[GFN1-xTB (tight binding)] ordered In0.5Ga0.5N (P3m1, trigonal), uniaxial [11-20] strain of -1%: energy relative to the unstrained cell = 0.490 meV/atom, uniaxial stress, positive in tension = -1.056 GPa
[PBE] NbBiPb2O6 (Amm2, orthorhombic), uniaxial [001] strain of -1%: energy relative to the unstrained cell = 0.224 meV/atom, uniaxial stress, positive in tension = -0.163 GPa
[MACE-MPA-0 (machine-learned potential)] CrTiHf2N4 (P2/m, monoclinic), (100) plane strained biaxially by +3%: energy relative to the unstrained cell = 22.69 meV/atom, mean in-plane stress, positive in tension = 11.42 GPa
[PET-MAD-S 1.6 (machine-learned potential)] zinc-blende GaN (F-43m), +3% biaxial strain in the (001) plane, other dimensions held: energy relative to the unstrained cell = 25.23 meV/atom, mean in-plane stress, positive in tension = 11.11 GPa
[PET-OMat-S (machine-learned potential)] cubic TiSrO3 (Pm-3m, cubic), (001) plane strained biaxially by +2%: energy relative to the unstrained cell = 9.973 meV/atom, mean in-plane stress, positive in tension = 6.240 GPa
[GFN1-xTB (tight binding)] ordered In0.5Ga1.5O3 (R3, rhombohedral), (0001) plane strained biaxially by +1.5%: energy relative to the unstrained cell = 3.989 meV/atom, mean in-plane stress, positive in tension = 3.768 GPa
[PBE+D3(BJ)] Nb2WMoSe8 (Imm2), +3% biaxial strain in the (010) plane: energy relative to the unstrained cell = 21.83 meV/atom, mean in-plane stress, positive in tension = 5.584 GPa
[WC] ordered Sn0.375Si0.125Ge0.5 (Cm, monoclinic), (001) plane strained biaxially by -1%: energy relative to the unstrained cell = 1.760 meV/atom, mean in-plane stress, positive in tension = -1.039 GPa
[LDA] Bi3Te2Se (P3m1, trigonal), uniaxial [1-100] strain of -3%: energy relative to the unstrained cell = 5.111 meV/atom, uniaxial stress, positive in tension = -1.730 GPa
[PET-OMat-S (machine-learned potential)] β-Mo2N, (110) plane strained biaxially by +1%: energy relative to the unstrained cell = 3.136 meV/atom, mean in-plane stress, positive in tension = 4.159 GPa
[SevenNet-l3i5 (machine-learned potential)] GeBiSbTe4, two-dimensional (2D) nanosheet, uniaxial strain εxx = -1.5%, x ∥ shortest lattice vector: energy relative to the unstrained cell = 0.855 meV/atom, uniaxial stress, positive in tension = -0.799 N/m
[SevenNet-0 (machine-learned potential)] Li2CdSnS4 (Pmn21), -1.5% biaxial strain in the (010) plane: energy relative to the unstrained cell = 2.017 meV/atom, mean in-plane stress, positive in tension = -0.918 GPa